Calculated properties

[MACE-MPA-0 (machine-learned potential)] trigonal RuMo₂Si₆ [P-3m1], under an applied pressure of 1.5 GPa: volume = 14.7 Å³/atom
[Stillinger-Weber (force field)] rhombohedral ordered ZnSe₀.₂Te₀.₈ [R3m]: volume = 27.2 Å³/atom
[revPBE] monoclinic Li₄NbAg₃O₈ [C2/m]: volume = 11.8 Å³/atom
[SevenNet-l3i5 (machine-learned potential)] cubic ordered Al₀.₂₅In₀.₇₅N [Pm-3m]: volume = 12.1 Å³/atom